According to DD-PBE0, F interstitial in amorphous In-Ga-Zn-O (In:Ga:Zn = 2:1:1) (site where it relaxes to a fluoride ion in charge state -1, F coordinated to two In atoms at 2.21 and 2.25 Å, EF at the CBM, relative to ½F2) (remark: a learned potential made the glass; not checked against measurements; one site in one model; includes a lasting rearrangement of the glass) has a formation energy (charge -1) of -3.37 eV.
At the r2SCAN level, interstitial O in amorphous In-Ga-Zn oxide (In:Ga:Zn = 5:1:3) (at a site where it rests at charge 0 as a peroxide ion, with O bonded to Zn at 2.02 Å, Zn at 2.10 Å, In at 2.23 Å, and O bonded to Zn at 2.00 Å, In at 2.31 Å, Fermi level at the conduction band minimum, against ½O2) (remark: a learned potential made the glass; not checked against measurements, and a related check on crystals missed; a single hole may be bound too weakly; one site in one model) shows a formation energy (charge -1) of -0.31 eV.
At the rev-vdW-DF2 level, SiF(CH3)2* on Mo(110) (remark: this method missed its lab check) shows a formation energy (against CH4(g), SiH4(g), HF(g) and H2(g)) of -2.04 eV.
According to HSE06, an interstitial N2 molecule in amorphous In-Zn oxide (In:Zn = 1:5) (at a site beside a void where it rests at charge 0 as an N2 molecule, with N bonded to Zn at 2.26 Å, and N bonded to Zn at 2.44 Å, Fermi level at the conduction band minimum, against N2 gas) (remark: a learned potential made the glass; not checked against measurements; without dispersion; one site in one model; includes a lasting rearrangement of the glass) has a formation energy (charge 0) of 1.70 eV.
At the optB88-vdW//rev-vdW-DF2 level, CH2CCC adsorbed on Ru(10-15) (remark: the same calculation in rev-vdW-DF2 missed its lab check) shows a formation energy (against CH4(g) and H2(g)) of 4.05 eV.
At the DD-PBE0 level, O interstitial in amorphous In2O3 (at a site where it rests at charge 0 as a peroxide ion, with O bonded to In at 2.16 Å, In at 2.22 Å, and O bonded to In at 2.11 Å, In at 2.33 Å, In at 2.53 Å, Fermi level at the conduction band minimum, against ½O2) (remark: a learned potential made the glass; not checked against measurements, and a related check on crystals missed; a single hole may be bound too weakly; one site in one model) shows a formation energy (charge -1) of 0.62 eV.
At the r2SCAN+rVV10//rev-vdW-DF2 level, SiBr2I/MoSi2(10-11) (hexagonal phase, Si termination) (remark: the same calculation in rev-vdW-DF2 missed its lab check; the surface itself rearranges; some starts fell apart, so it may be short-lived) shows a formation energy (against HBr(g), SiH4(g), HI(g) and H2(g)) of -3.54 eV.
According to r2SCAN, H_i in the interfacial region of Si4O5N2 on Si(001) (0.4 Å into the Si from interface 2, bonded to 1 Si at charge +1, bonded to 1 Si at charge -1, Fermi level at the VBM of Si, against H2 molecules) (remark: one site in one model; not checked against measurements) has a formation energy (charge +1) of 0.32 eV, a formation energy (charge 0) of 0.82 eV and a formation energy (charge -1) of 1.61 eV.
According to RPBE//rev-vdW-DF2, BO on Al/Ni-terminated NiAl(110) (remark: the same calculation in rev-vdW-DF2 missed its lab check) has a formation energy (against BH3(g), H2O(g) and H2(g)) of -1.30 eV.
According to HSE06, fluorine substituting for oxygen in amorphous InGaZnO4 generated with a cooling rate of 3 K/ps (O site with Ga–O = 1.84 Å and In–O = 2.06, 2.12 Å before defect formation, EF = E_CBM, chemical potentials from ½F2 and ½O2) (remark: a learned potential made the glass; not checked against measurements; one site in one model) has a formation energy (charge +1) of -0.58 eV and a formation energy (charge -1) of 1.03 eV.
According to r2SCAN+rVV10//rev-vdW-DF2, AlH(CH3)2F adsorbed on Al-terminated RuAl(100) precovered with 13.0 F per nm² (in-plane cell area 1.07 nm²) (remark: the same calculation in rev-vdW-DF2 missed its lab check on clean surfaces; the surface itself rearranges; the layer rearranges into a higher form than its reference, and a lower one may exist) has a formation energy (against Al(s), CH4(g), HF(g) and H2(g)) of -0.72 eV.
According to HSE06, an interstitial H2 molecule in amorphous In-Zn oxide (In:Zn = 5:1) (mean over sites beside voids, Fermi level at the conduction band minimum, against H2 gas) (remark: a learned potential made the glass; not checked against measurements) has a formation energy (charge 0, where H2 stays whole) of 0.23 eV.
According to optB88-vdW//rev-vdW-DF2, Ir(cyclo[C(CHCH3)CHCHCHCH])(ads) on iridium (211) (remark: the same calculation in rev-vdW-DF2 missed its lab check) has a formation energy (against Ir(s), CH4(g) and H2(g)) of 4.55 eV.
According to HISS, one N atom replacing one O atom in amorphous In-Ga oxide (In:Ga atomic ratio 3:1) (averaged over sites, Fermi level at EC, chemical potentials from ½N2 and ½O2) (remark: a learned potential made the glass; not checked against measurements, and a related check on crystals missed) has a formation energy (charge +1) of 5.67 eV and a formation energy (charge -1) of 3.90 eV.
At the HISS level, H_i in the interfacial region of GeO2 on Ge(001) (2.4 Å into the amorphous GeO2 from interface 1, bonded to 1 O at charge +1, bonded to 1 O at charge -1, Fermi level at the VBM of Ge, against H2 molecules) (remark: one site in one model; its depth differs with its charge; not checked against measurements) shows a formation energy (charge +1) of -0.29 eV.
According to RPBE//rev-vdW-DF2, C2H5* on Rh(211) (remark: the same calculation in rev-vdW-DF2 missed its lab check) has a formation energy (against CH4(g) and H2(g)) of 1.36 eV.
According to RPBE//rev-vdW-DF2, Al(CH3)2Cl2 on Al/Ir-terminated IrAl(110) (remark: the same calculation in rev-vdW-DF2 missed its lab check; some starts fell apart, so it may be short-lived) has a formation energy (against Al(s), CH4(g), HCl(g) and H2(g)) of -0.53 eV.
According to HSE06 (relaxed in HSE06), interstitial O in amorphous In-Ga-Zn oxide (In:Ga:Zn = 3:2:1) (at a site where it rests at charge 0 as a peroxide ion, with O bonded to In at 2.11 Å, In at 2.34 Å, In at 2.56 Å, and O bonded to In at 2.17 Å, In at 2.26 Å, In at 2.31 Å, Fermi level at the conduction band minimum, against ½O2) (remark: a learned potential made the glass; not checked against measurements, and a related check on crystals missed; one site in one model; includes a lasting rearrangement of the glass) has a formation energy (charge -1) of 0.43 eV and a formation energy (charge -2) of -0.94 eV.
At the r2SCAN+rVV10//rev-vdW-DF2 level, cyclo[C(CHCH2)CHCHCHCH] adsorbed on Ru/Si-terminated CsCl-type RuSi(110) (remark: the same calculation in rev-vdW-DF2 missed its lab check) shows a formation energy (against CH4(g) and H2(g)) of 7.93 eV.
According to RPBE//rev-vdW-DF2, SiBrCl2 adsorbed on Sc/Si-terminated ScSi(010) (axes c < a < b) (remark: the same calculation in rev-vdW-DF2 missed its lab check; the program warned about an electronic state; some starts fell apart, so it may be short-lived) has a formation energy (against HCl(g), SiH4(g), HBr(g) and H2(g)) of -3.68 eV.
According to optB88-vdW//rev-vdW-DF2, CH2CCHC adsorbed on Co/Si-terminated CoSi(100) precovered with 13.7 Si per nm² (1.17 nm² cell) (remark: the same calculation in rev-vdW-DF2 missed its lab check on clean surfaces) has a formation energy (against CH4(g) and H2(g)) of 4.77 eV and a change in adsorption energy from the clean surface (positive if weaker) of -0.10 eV.
According to r2SCAN+rVV10//rev-vdW-DF2, CH3NCH* on W(110) (remark: the same calculation in rev-vdW-DF2 missed its lab check) has a formation energy (against CH4(g), NH3(g) and H2(g)) of 0.30 eV.
According to r2SCAN+rVV10//rev-vdW-DF2, Me-amd adsorbed on Si-terminated NiSi2(111) (Me-amd: N,N'-dimethylacetamidinate) (remark: the same calculation in rev-vdW-DF2 missed its lab check) has a formation energy (against CH4(g), NH3(g) and H2(g)) of 3.48 eV.
At the HSE06 level, one Cl atom replacing one O atom in amorphous Ga-Zn oxide (Ga:Zn atomic ratio 1:5) (mean over 4 sites with 2 Zn around the defect's anion, Fermi level at the conduction band minimum, against ½Cl2 and ½O2) (remark: a learned potential made the glass; not checked against measurements; some of its traps are shallow in r2SCAN, and may ionise in a larger cell) shows a formation energy (charge -1) of 2.20 eV.